With HISS, we obtain for an O vacancy plus 2 extra H atoms near the interface between (001)-oriented bixbyite In2O3 and an amorphous Al2O3 overlayer (7.3 Å from interface 1, on the bixbyite In2O3 side) (remark: one site in one model; a metastable level in HSE06; the passivant doesn't stay bonded at the defect; the same calculation in HSE06 missed its lab check) an ε(+3/+2) relative to the valence band maximum of bixbyite In2O3 of 2.48 eV.
Calculations on an O atom (neighbours Ga at 1.85 Å (which has 3 O), Ga at 1.86 Å (4 O), Ga at 1.97 Å (5 O); 2.99 Å from the defect) at an O vacancy (charge +1; the missing O was bonded to 4 Ga; nearest metals Ga at 1.9 Å, Ga at 2.2 Å, Ga at 2.3 Å, Ga at 2.4 Å and Ga at 3.5 Å) in amorphous In-Ga mixed oxide with a molar In-to-Ga ratio of 1:5 with LAK on r2SCAN geometries (remark: a learned potential made the glass; it may ionize in a larger cell; this form is never the stable one in HSE06) yield a N_s↑ − N_s↓ in the atom's PAW sphere of 0.007 electrons and a p-projected spin density integrated over the atomic PAW sphere of 0.036 electrons.